Computed values

Crystal & Symmetry & Functional & Threshold energy for direct absorption of 10 per micrometer [eV] & Direct absorption coefficient at 589 nm [per μm] & Ideal solar cell efficiency η (thickness L = 0.5 μm, direct absorption) [%] \\
\hline
MgGeF6 & Fm-3m & r2SCAN shifted to the HSE06 gap & 9.46 & 0.00 & 0.0 \\
francium sodium indium chloride (Fr$_2$NaInCl$_6$) & #225 & r2SCAN+rVV10 shifted to the HSE06 gap & 5.73 & 0.00 & 0.0 \\